Simulation summary

CrAu₅ [P4/mmm]; PBEsol (remark: not the ground state); elastic constant C13 152.0 GPa; elastic constant C33 174.1 GPa; elastic constant C44 51.80 GPa; largest spin moment on one atom 3.256 μB; Poisson's ratio (Hill average) 0.409; longitudinal speed of sound in a polycrystal 3.399 km/s